Calculated properties

Calculations on Re(Pb) in tetragonal TiPbO3 (space group P4mm, No. 99) with r²SCAN (remark: the spin is unsure) yield a number of unpaired electrons in the +4 charge state of 1, a number of unpaired electrons in the +3 charge state of 2, a number of unpaired electrons in the +2 charge state of 1, a number of unpaired electrons in the +1 charge state of 0.0, a number of unpaired electrons in the -1 charge state of 2 and a number of unpaired electrons in the -3 charge state of 0.0.
With r²SCAN+rVV10, we obtain for the band of the C-O stretch of CO bonded to Ru (the higher in wavenumber of 2 such; one mode per cell) at the reacting site after the step Ru(dmbd)(CO)3 → Ru(dmbd)(CO)2* + CO (dmbd = 2,3-dimethylbutadiene) on β-phase Si3N4 (0001) surface with areal densities of 6.0 NH2/nm² and 6.0 NH/nm² (1.5 nm² surface cell) (remark: such values missed their lab check in r2SCAN+rVV10; the product may have lower forms) a ν̃_harm of 2013 cm^-1 and a harmonic frequency of the deuterated isotopologue (D replacing H) of 2013 cm^-1.
Calculations on the gas-phase insertion Si(CH3)3(N(CH3)2) + SiHCl → CH3N(CH3)Si(CH3)2SiHClCH3 with ωB97M-V//ωB97X-D3(BJ) yield a ΔH_rxn at 298 K of -177.8 kJ/mol, a Gibbs free energy change for the reaction at 100 °C and 1 bar of -114.2 kJ/mol, a Gibbs free energy change for the reaction at 200 °C and 1 bar of -96.5 kJ/mol, a Gibbs free energy change for the reaction at 300 °C and 1 bar of -78.9 kJ/mol and a Gibbs free energy change for the reaction at 400 °C and 1 bar of -61.3 kJ/mol.
Calculations on a Si atom (bonded to 4 H, and to 2 Cu of the surface) of intact adsorbed SiH4 on adsorbate-free Cu(100) (adsorbate coverage of 0.99 per nm²) with RPBE ΔSCF on r²SCAN+rVV10 geometries (remark: not checked against measurements; at best metastable, as a reacted form is lower) yield a Si 2p3/2 BE shift from Si with 4 bonded H neighbors in SiH4 vapor (WF of the adsorbate-free surface added) of -2.59 eV.
With r²SCAN+rVV10//rev-vdW-DF2, we obtain for the reaction MoH2(EtCp)2* → MoH2(cyclo[C(CHCH3)CHCHCHCH])(EtCp)* + H* on Mo(110) precovered with 9.1 O per nm² (1.75 nm² cell) (remark: the same calculation in rev-vdW-DF2 missed its lab check on clean surfaces' barriers; an adsorbate's ring lies on the surface, and has nearly left its metal) an activation energy from the adsorbed reactant of 0.35 eV.
Calculations on Be(Zr) in baddeleyite (ZrO2) (defect charge of 0) with r²SCAN (remark: such values missed their lab check, which had only other elements; metastable, as the same atoms form a lower defect) yield an initial-state Zr 3d core-level shift ΔE_B with respect to the perfect crystal for the atom at 3.1 Å from the defect centre of -0.06 eV, an initial-state Zr 3d core-level shift ΔE_B with respect to the perfect crystal for the atom at 3.2 Å from the defect centre of 0.24 eV, an initial-state E_B(defective) − E_B(pristine) for Zr 3d, averaged over 2 atoms 3.6 Å from the defect center of -0.01 eV and an initial-state Zr 3d core-level shift ΔE_B with respect to the perfect crystal for the atom at 3.7 Å from the defect centre of -0.07 eV.
Calculations on one phosphorus atom captured by a single vacancy in Co (space group Fm-3m, No. 225) (FM, P–Co CN = 12, incl. E_f(vacancy), μ_P from PH3 less the released H2) with PBEsol on rescaled RPBE geometries (remark: not checked against measurements) yield a solution energy E_sol excluding zero-point energy of -1.27 eV and a heat of solution with the ZPE correction calculated in RPBE of -1.47 eV.
With PBEsol ΔSCF on r²SCAN geometries, we obtain for an O atom (bonded to 2 Ta at 1.90 to 2.05 Å with an angle of 130°; 1.8 Å from the defect's centre; 3.2 Å into the amorphous Ta2O5 from the electrode's outer plane) at an O vacancy (1.9 Å into the amorphous Ta2O5 from the electrode's outer plane) in a stack of amorphous Ta2O5 layer between (001)-oriented TiN electrodes with an additional 5.2 oxygen atoms per square nanometre (remark: atoms' shifts narrowly missed their lab check; one small model of the interface; a lower structure may be missing; the shift's zero is unsure by a few tenths of an eV) a ΔBE(O 1s) vs. the defect-free a-Ta2O5 average at 3–5.5 Å from the metal of -0.27 eV, a frozen-orbital (initial-state) contribution to the O 1s BE shift relative to the mean line of defect-free amorphous Ta2O5 at 3–5.5 Å from the metal of -0.20 eV and a final-state term of ΔE_B(O 1s) relative to the mean E_B at 3–5.5 Å from the metal in defect-free amorphous Ta2O5 of -0.07 eV.
With TASK on r²SCAN geometries, we obtain for Zn2SnO4 (P4122) with substitutional Ta_Sn on 6.25% of Sn sites, 7.7×10²⁰ /cm³ (periodically repeated neutral dopants, lattice constants fixed at the undoped r2SCAN values, no SOC) (remark: not checked against measurements) a mean energy of the Ta d level in the conduction band relative to the VBM of 4.62 eV, an E_min − E_VBM for the Ta d level in the conduction band of 4.29 eV, an upper edge of the Ta d level in the conduction band relative to the VBM of 4.88 eV, a fractional occupancy f of the Ta d resonance in the conduction band of 0.0 % and a projection of the conduction-band Ta d level onto the Ta atom of 63 %.
With DD-r²SCAN, we obtain for Os(Sn) in rutile SnO2 (N↑ − N↓ equivalent to 0 μB at q = +2 and 1 μB at q = +1, higher-lying local minimum at q = +1) (remark: a lower electronic state was found; such values missed their lab check) a vertical emission energy for radiative electron capture at charge state +2 of 1.64 eV, an E_abs for electron photoemission to the conduction band from q = +1 (vertical) of 3.44 eV, a photon energy of vertical emission on hole capture at charge +1, if radiative of 0.55 eV and a vertical hole photoionization energy of the defect in charge state +2 of 2.35 eV.
Calculations on the reaction O-Zr(NMe2)3* + O → O-Zr(NMe2)2(NMeCH2)* + OH (hydrogen abstraction by a radical; following O-H* + Zr(NMe2)4 → O-Zr(NMe2)3* + HNMe2; the grafted Zr is bonded to one O and one OH of the surface) on alpha-cristobalite SiO2 (101) surface, single silanol coverage 4.9 /nm² (1.63 nm² supercell) with ωB97M-V//r²SCAN+rVV10 (remark: not checked against measurements; other bonds change too; the starting surface has a lower form) yield a ΔE_rxn from the separated reactants to the separated products of -1.20 eV.
Calculations on an O atom (bonded to 2 Ga and 1 Zn; 3.64 Å from the defect) at an O vacancy holding two H (charge +2; as one H on metal and a hydroxyl; the missing O was bonded to 2 Ga and 1 Zn; nearest metals Ga at 1.7 Å, Zn at 2.0 Å, Ga at 2.5 Å, Zn at 2.9 Å and Ga at 3.1 Å) in Ga-Zn-O in the amorphous phase (Ga:Zn at. ratio 2:1) with HSE06 on r²SCAN geometries (remark: such values missed their lab check; a learned potential made the glass; includes a lasting rearrangement of the glass) yield a ¹⁷O C_Q of 5.79 MHz.